Simulation summary

Within B3LYP-D4/C-PCM, Ge(SiH3)3-SiH3 in water (starting structure, before any attack on the bond at the dash) is found to have a Ge-Si distance (bond to the leaving group) of 2.390 Å.

Within r2SCAN+rVV10, the reaction Si-N + H2 → Si-H + H-N of one molecule with one Si-N bond in amorphous Si3N4 network (at a typical 1.74 Å bond making Si–N–Si angles of 93° and 145°, target Si bonded to 4 N, leaving N to 3 Si) (remark: a learned potential made the glass) is found to have a zero-point correction to the energy of the molecule beside the bond before it reacts (relative to the free gas and the empty glass) of 0.22 eV.

A surface O atom (bonded to 2 Hf, and to Si of the adsorbate; level with the adsorbate-free surface's top heavy atom) beside the adsorbed product of the step O-H* + SiMe3(NMe2) → O-SiMe3* + HNMe2 on hydroxylated monoclinic HfO2(001), with 7.6 bridging OH per nm² (coverage 0.95 per nm²) was studied in PBEsol ΔSCF on r2SCAN+rVV10 geometries (remark: its lab check passed, but had no case like this; the product may have lower forms), where its core-level O 1s binding energy (from the vacuum level of the adsorbate-free surface, calibrated to one measured line) equals 535.78 eV and its core-level O 1s binding-energy shift (relative to the substrate's own line) equals 0.38 eV.

the process e⁻ + HfCl(NH2)3 → HfCl(NH2)2 + NH2⁻ (dissociative attachment, gas phase) was studied in r2SCAN-D4//ωB97X-D3(BJ) (remark: not checked against measurements), where its thermochemical threshold energy at 0 K equals 3.89 eV.

polar orthorhombic (Pca21) Hf0.5Zr0.5O2 with Gd on 6.25% of the cation sites and compensating vacancies on 1.56% of the O sites (stress-free, one quasi-random Hf15Zr15Gd2O63 cell) was studied in HSE06 on r2SCAN+rVV10 geometries (remark: not checked against measurements; 4f levels left out), where its computed band gap (counting any defect levels) equals 4.9 eV.

Within optB88-vdW//rev-vdW-DF2, BH2OCH(CH2N(CH3)2)(CH3) adsorbed at the (111) facet of Ni (remark: the same calculation in rev-vdW-DF2 missed its lab check on binding energies) is found to have a harmonic free energy of adsorption at 10 Pa (200 °C) of -0.44 eV, a harmonic free energy of adsorption at 10 Pa (300 °C) of -0.16 eV and a harmonic free energy of adsorption at 10 Pa (400 °C) of 0.12 eV.

Within harmonic transition-state theory on RPBE//rev-vdW-DF2, the reaction Al(C2H5)3* + Ti(CH3)Cl3* → Al(C2H5)3Cl* + Ti(CH3)Cl2* on Al-terminated γ-TiAl(110) (remark: the saddle is only one stage's, and another may be higher; DFT didn't follow the whole path) is found to have a log10 of the forward rate constant in s⁻¹ (200 °C, per site at unit coverages) of 10.1, a log10 of the forward rate constant in s⁻¹ (300 °C, per site at unit coverages) of 10.9 and a log10 of the forward rate constant in s⁻¹ (400 °C, per site at unit coverages) of 11.4.

Within ωB97X-D3(BJ), the gas-phase reaction HfCl4 + Si(OOH)(OSiH3)3 → Hf(OOSi(OSiH3)3)Cl3 + HCl (second reactant: a molecular model of a hydroperoxide; surface modeled: silica) (remark: the new group bends back onto the metal, which a surface may not allow) is found to have a Hf-O distance (new bond in the first product) of 2.04 Å, a Hf-O Mayer bond order (new bond in the first product) of 0.79 and a Hirshfeld charge on the Hf in the first product of 0.63 e.